r²SCAN gives Ba₂AlPaO₆ (Fm3̄m) a volume of 14.2 Å³/atom.
r²SCAN gives Be₃Si₄CN₆ (R3) a volume of 8.6 Å³/atom.
r²SCAN predicts that chalcopyrite CuBSe2 (I-42d) has a volume of 16.9 Å³/atom.
r2SCAN+U gives La₂Cu₂O₅ (Pbam) a volume of 12.7 Å³/atom.
r²SCAN predicts that YSnI (P4/nmm) has a volume of 31.3 Å³/atom.
r²SCAN predicts that Au4Be2Bi (Cmcm) has a volume of 17.2 Å³/atom.
r²SCAN gives Os₈Al₄Ge₃Si₆ (C2/c) a volume of 14.3 Å³/atom.
r²SCAN predicts that Bi₂TeS₂ (Pnma) has a volume of 31.9 Å³/atom.